Q: What does rev-vdW-DF2 give for S-site As in free-standing 2H-WS2 single layer (remark: such values missed their lab check)?
A: The charge-state transition level (-/0) referenced to the VBM is 0.53 eV, the charge-state transition level (-/0) under the CBM is 1.33 eV and the ε(0/-1) − E_vac is -5.40 eV.

Q: What does ωB97M-V/SMD//B3LYP-D4 with no outer waters give for the aqueous conversion of [Mn(HO2)(H2O)5]⁺ (octahedral, sextet, ligand bound by 1 O, protonated at O) to [Mn(HO2)(H2O)4]⁺ (trigonal bipyramidal, sextet, ligand bound by 1 O, protonated at O) (balanced by liquid water; ligand, in any protonation state: peroxide) (remark: not checked against measurements)?
A: The ΔG° at 25 °C is 7.6 kJ mol⁻¹.

Q: What does r2SCAN-D4//ωB97X-D3(BJ) give for the OsI2 + I⁻ channel of DEA to gaseous OsI3 (remark: not checked against measurements)?
A: The thermochemical reaction threshold ΔE(0 K) is -0.53 eV.

Task: estimate the r2SCAN on r2SCAN+rVV10 geometries result for a C atom (bonded to 2 H, N and C) of intact adsorbed BuNH2 on clean TiN(100) slab (θ = 0.86 nm⁻²) (remark: the hole is probably overscreened in this small cell).
Answer: q_Bader(C) with the core hole (hole charge included) -0.80 e and Bader electron gain ΔN of the adsorbate in response to core ionization (overestimates the transferred charge) 0.65